crystal	case	functional	remark	result
a-Si$_3$N$_4$ slab terminated by NH$_2$ (4.3 nm⁻²) and NH (4.3 nm⁻²)	reaction Ru(PhEt)(Et-chd) → Ru(PhEt)* + Et-chd (Ru(PhEt)(Et-chd) = (1-ethyl-1,4-cyclohexadiene)(ethylbenzene)ruthenium) at a full inhibitor layer of acetic acid (bound by AcOH + NH2* → C2H3O2* + NH3; 4.3 per nm²), simulation cell cross-section 1.16 nm²	r²SCAN+rVV10	not checked against measurements; from a constrained structure, not a true saddle; its edge-sharing tetrahedra may be unusually reactive; one patch of a glass that a learned potential made; the products lie above the transition state; the slab has a lower form	transition-state energy (relative to the separated reactants) 1.83 eV; shift of the transition-state energy by the inhibitor (inhibited less uninhibited surface, each at its best site) 0.74 eV
the reaction SiH2CH3* → SiHCH3* + H* on Ni-terminated δ-Ni2Si(100) (axes b < a < c)	-	harmonic transition-state theory on optB88-vdW//rev-vdW-DF2	the same calculation in rev-vdW-DF2 missed its lab check on barriers	log10 of the forward rate constant in s⁻¹ (200 °C) 9.5; log10 of the forward rate constant in s⁻¹ (300 °C) 10.3; log10 of the forward rate constant in s⁻¹ (400 °C) 10.7; log10 of the backward rate constant in s⁻¹ (300 °C, per site at unit coverages) 13.1
(111) surface of cubic (Fm-3m) HfO2	bare, lowest termination found	r²SCAN+rVV10	not checked against measurements; keeps its phase only while its symmetry is held	surface energy 1.34 J/m²
the gas-phase dissociative ionization e⁻ + MoOCl(NH2) → MoOCl⁺ + NH2 + 2 e⁻	-	PBE0-D3(BJ)//ωB97X-D3(BJ)	not checked against measurements; a ground state's spin is unsure	thermochemical threshold energy at 0 K 11.98 eV